crystal & space group & theory & volume per atom [Å³ per atom] \\
\hline
LuOF (lutetium oxyfluoride) & R$\bar{3}$m & PBEsol+D3(BJ) & 12.1 \\
YSc$_{2}$Al$_{2}$N$_{5}$ & C2/m & DFT-PBE & 11.1 \\